When Fe$_{3}$O$_{8}$ (R$\bar{3}$m, rhombohedral) is calculated with r²SCAN+U, the net magnetization μ₀M with unconstrained spin directions is 0.24 T and the net magnetization per magnetic atom after relaxation of the spin directions is 0.83 μB. We ran r²SCAN+U on FeMn$_{2}$NbO$_{6}$ (R3, rhombohedral) and found that its net magnetization μ₀M with unconstrained spin directions is 0.00 T and its ΔE = E(FM) − E(lowest order, noncollinear included) is 73 meV per magnetic atom.